## gas-phase ion-pair formation e⁻ + SnHEt2 → SnEt2⁺ + H⁻ + e⁻
B2GP-PLYP-D3(BJ)//ωB97X-D3(BJ) results
remark: not checked against measurements
thermochemical threshold energy at 0 K: 8.72 eV

## gas-phase dissociative ionization e⁻ + InCl2(NMe2) → InCl(NMe2)⁺ (as loosely held pieces) + Cl + 2 e⁻
PBE0-D3(BJ)//ωB97X-D3(BJ) results
remark: not checked against measurements
thermochemical threshold energy at 0 K: 9.04 eV

## gas-phase ion-pair formation e⁻ + 1-C6H12 → CH3CH2CH2CHCHCH2⁺ + H⁻ + e⁻, parent molecule: 1-hexene
ωB97M-V//ωB97X-D3(BJ) results
remark: not checked against measurements
thermochemical threshold energy at 0 K: 9.99 eV

## gas-phase dissociative electron attachment e⁻ + AsH2Me → AsH2⁻ + CH3
ωB97M-V//ωB97X-D3(BJ) results
remark: not checked against measurements
thermochemical threshold energy at 0 K: 1.45 eV

## the gas-phase dissociative electron attachment e⁻ + SiH2(AsH3) → SiH2⁻ + AsH3
CCSD(T)//ωB97X-D3(BJ) results
remark: not checked against measurements
thermochemical threshold energy at 0 K: -0.34 eV

## CHF2CH2CF2⁻ + F dissociation channel of electron attachment to an isolated CF3CH2CHF2 molecule, parent molecule: 1,1,1,3,3-pentafluoropropane
CCSD(T)//ωB97X-D3(BJ) results
remark: not checked against measurements
thermochemical threshold energy at 0 K: 4.12 eV

## the gas-phase dissociative electron attachment e⁻ + RuF2Cl2 → RuFCl2⁻ + F
B2GP-PLYP-D3(BJ)//ωB97X-D3(BJ) results
remark: not checked against measurements; a ground state's spin is unsure
thermochemical threshold energy at 0 K: -0.32 eV

## gas-phase dissociative ionization e⁻ + ZrCl(OMe) → Zr(OMe) + Cl⁺ + 2 e⁻
B2GP-PLYP-D3(BJ)//ωB97X-D3(BJ) results
remark: not checked against measurements; a ground state's spin is unsure; spin-contaminated
thermochemical threshold energy at 0 K: 18.07 eV

## gas-phase ion-pair formation e⁻ + GeCl2(NMe3) → GeCl2⁻ + NMe3⁺ + e⁻
r²SCAN-D4//ωB97X-D3(BJ) results
remark: not checked against measurements
thermochemical threshold energy at 0 K: 7.11 eV

## CF2Br⁻ + I dissociation channel of electron attachment to an isolated CF2BrI molecule
r²SCAN-D4//ωB97X-D3(BJ) results
remark: not checked against measurements
thermochemical threshold energy at 0 K: -0.19 eV

## the gas-phase dissociative electron attachment e⁻ + Ge(O)H → GeO⁻ + H
B2GP-PLYP-D3(BJ)//ωB97X-D3(BJ) results
remark: not checked against measurements
thermochemical threshold energy at 0 K: 0.23 eV

## gas-phase dissociative ionization e⁻ + Bi(vinyl)3 → Bi(vinyl)2⁺ + C2H3 + 2 e⁻
r²SCAN-D4//ωB97X-D3(BJ) results
remark: not checked against measurements
thermochemical threshold energy at 0 K: 9.18 eV

## AlCl2⁻ + H dissociation channel of electron attachment to an isolated AlHCl2 molecule
r²SCAN-D4//ωB97X-D3(BJ) results
remark: not checked against measurements
thermochemical threshold energy at 0 K: 1.30 eV

## gas-phase dissociative ionization e⁻ + IrMe(CO) → Ir(CO) + CH3⁺ + 2 e⁻
CCSD(T)//ωB97X-D3(BJ) results
remark: not checked against measurements
thermochemical threshold energy at 0 K: 12.20 eV

## gas-phase dissociative ionization e⁻ + SnMe3(SiCl3) → SnMe2(SiCl3)⁺ + CH3 + 2 e⁻
ωB97M-V//ωB97X-D3(BJ) results
remark: not checked against measurements
thermochemical threshold energy at 0 K: 9.71 eV

## gas-phase ion-pair formation e⁻ + HCOOMe → CH3OCO⁺ + H⁻ + e⁻, parent molecule: methyl formate
r²SCAN-D4//ωB97X-D3(BJ) results
remark: not checked against measurements
thermochemical threshold energy at 0 K: 10.84 eV

## gas-phase dissociative ionization e⁻ + HfEtCl2 → HfCl2⁺ + C2H5 + 2 e⁻
PBE0-D3(BJ)//ωB97X-D3(BJ) results
remark: not checked against measurements
thermochemical threshold energy at 0 K: 10.34 eV

## the gas-phase dissociative ionization e⁻ + RhH(CO) → Rh(CO) + H⁺ + 2 e⁻
r²SCAN-D4//ωB97X-D3(BJ) results
remark: not checked against measurements
thermochemical threshold energy at 0 K: 16.52 eV

## electron-induced loss of a singly charged bromine cation from gas-phase InBr2I leaving neutral InBrI and 2 free electrons
CCSD(T)//ωB97X-D3(BJ) results
remark: not checked against measurements
thermochemical threshold energy at 0 K: 14.80 eV

## dissociative electron attachment to gas-phase MoO2I2 yielding O⁻ and MoOI2
CCSD(T)//ωB97X-D3(BJ) results
remark: not checked against measurements; some of this molecule's thresholds have a large triples correction
thermochemical threshold energy at 0 K: 4.73 eV

## CI2⁻ + H dissociation channel of electron attachment to an isolated CHI2 molecule
r²SCAN-D4//ωB97X-D3(BJ) results
remark: not checked against measurements
thermochemical threshold energy at 0 K: 1.54 eV

## the gas-phase dissociative ionization e⁻ + FeH(CO)4 → Fe(CO)4⁺ + H + 2 e⁻
r²SCAN-D4//ωB97X-D3(BJ) results
remark: not checked against measurements; a ground state's spin is unsure
thermochemical threshold energy at 0 K: 10.33 eV

## the gas-phase dissociative electron attachment e⁻ + MeOCH2CH2OMe → CH3OCH2CH2O + CH3⁻, parent molecule: 1,2-dimethoxyethane
ωB97M-V//ωB97X-D3(BJ) results
remark: not checked against measurements
thermochemical threshold energy at 0 K: 3.40 eV

## the gas-phase dissociative ionization e⁻ + SnH3(NH2) → SnH3 + NH2⁺ + 2 e⁻
r²SCAN-D4//ωB97X-D3(BJ) results
remark: not checked against measurements
thermochemical threshold energy at 0 K: 13.99 eV

## formation of the Ir(CO)3⁺/Cl⁻ ion pair in electron collisions with free IrCl(CO)3 molecules
CCSD(T)//ωB97X-D3(BJ) results
remark: not checked against measurements
thermochemical threshold energy at 0 K: 8.09 eV

## the gas-phase dissociative electron attachment e⁻ + V(O)H → VH + O⁻
B2GP-PLYP-D3(BJ)//ωB97X-D3(BJ) results
remark: not checked against measurements
thermochemical threshold energy at 0 K: 5.17 eV

## formation of the SiFCl2⁺/I⁻ ion pair in electron collisions with free SiFCl2I molecules
B2GP-PLYP-D3(BJ)//ωB97X-D3(BJ) results
remark: not checked against measurements
thermochemical threshold energy at 0 K: 8.39 eV

## gas-phase dissociative electron attachment e⁻ + SiMe3(vinyl) → SiMe2(vinyl)⁻ + CH3
B2GP-PLYP-D3(BJ)//ωB97X-D3(BJ) results
remark: not checked against measurements
thermochemical threshold energy at 0 K: 2.85 eV

## the gas-phase dissociative electron attachment e⁻ + MoCl(NH2) → Mo(NH2) + Cl⁻
r²SCAN-D4//ωB97X-D3(BJ) results
remark: not checked against measurements; a structure keeps a stray imaginary mode
thermochemical threshold energy at 0 K: 0.89 eV

## gas-phase dissociative ionization e⁻ + SnHEt2 → SnEt2 + H⁺ + 2 e⁻
r²SCAN-D4//ωB97X-D3(BJ) results
remark: not checked against measurements
thermochemical threshold energy at 0 K: 15.70 eV

## gas-phase dissociative electron attachment e⁻ + TaCl3(OiPr) → TaCl2(OiPr)⁻ + Cl
ωB97M-V//ωB97X-D3(BJ) results
remark: not checked against measurements
thermochemical threshold energy at 0 K: 3.51 eV

## gas-phase dissociative electron attachment e⁻ + In(acac) → In + acac⁻, acac: acetylacetonato
CCSD(T)//ωB97X-D3(BJ) results
remark: not checked against measurements
thermochemical threshold energy at 0 K: 1.13 eV